DFT results

- tetragonal Ti2PdZn (P4/mmm, No. 123), +2% biaxial strain in the (001) plane, other dimensions held: PBEsol average nearest-neighbor distance 2.737 Å, distance from zinc to the closest atom in its first coordination shell 2.735 Å, distance from Zn to its farthest first-shell neighbor 3.263 Å
- AlB2-type titanium diboride, at 4 GPa: CHGNet 0.3.0 (machine-learned potential) (remark: without LO-TO splitting) highest optical phonon frequency at Γ 616 cm^-1
- cubic GaSb (gallium(III) antimonide) (F-43m, No. 216), on the lattice of InSb: PBEsol+D3(BJ) bulk modulus B 20 GPa [experiment: unstrained GaSb (4-coordinated, F-43m): bulk modulus 56.1 GPa]
- fcc platinum: r2SCAN bulk modulus B 273 GPa [experiment: bulk modulus 280 GPa (polycrystal, annealed, commercial purity)]
- trigonal Hf2ZrVSe8 (P-3m1, No. 164), +2% biaxial strain in the (0001) plane: PBE+D3(BJ) average DOS within approximately ±0.4 eV of the Fermi level 0.329 states/eV per atom, spin polarisation in the vicinity of the Fermi level 58.22 %, maximum local spin moment 1.317 μ_B, strain energy per atom 6.805 meV atom⁻¹, mean in-plane stress σ∥ (positive = tensile) 2.308 GPa
- monoclinic ordered Mg0.5Zn0.5O (Cm, No. 8): WC computed Eg 1.9 eV [experiment: Mg0.5Zn0.5O (alloy): band gap 4.5 eV (film, metastable solid solution)]
- BaCaHfZrO6 (F-43m), on the lattice of SrCaHfZrO6: HSE06@PBE computed min. direct gap 5.328 eV
- orthorhombic ordered Mg0.5Zn0.5Br2 (Cmmm, No. 65): PBE+D3 computed min. direct gap 1.883 eV
- rhombohedral Ge13Si (R3m, No. 160), +1.5% biaxial strain in the (10-10) plane: Tersoff (force field) strain energy per atom 5.417 meV atom⁻¹, mean in-plane stress σ∥ (positive = tensile) 2.515 GPa
- Mo2CoNiSi8 (P2/m), at 4 GPa: PBE length of lattice vector a 6.341 Å, b lattice parameter 3.645 Å, lattice constant c 7.625 Å, volumetric mass density 5.242 g cm⁻³, average nearest-neighbor distance 2.317 Å, distance from molybdenum to the closest atom in its first coordination shell 2.522 Å
- Cd2Zn2S3Se (P3m1): PBEsol conduction-band effective mass 0.12 m₀
- orthorhombic Cu3Sn (Pmmn, No. 59), +1.6% biaxial strain in the (001) plane, other dimensions held: MACE-MPA-0 (machine-learned potential) strain energy per atom 5.245 meV atom⁻¹, mean in-plane stress σ∥ (positive = tensile) 3.468 GPa